| formula | case | method | remark | ε(0/-2) − E_VBM (orthorhombic Hf0.5Zr0.5O2) [eV] |
|---|---|---|---|---|
| O vacancy with 2 Al in place of Zr and Hf beside it near the interface of orthorhombic Hf0.5Zr0.5O2(100) on amorphous SiO2 | 0.7 Å into the orthorhombic Hf0.5Zr0.5O2 from interface 1 | TASK | one site in one model; includes a wider rearrangement of the stack; the same calculation in HSE06 missed its lab check | 5.11 |